DFT results

According to hybrid DFT (HSE06), Hf3SnO8 (space group P-1) has a cell volume per atom of 11.6 Å3/atom.

At the DFT (r2SCAN) level, HfTi2O6 (space group P42/mnm) shows a cell volume per atom of 11.1 Å3/atom.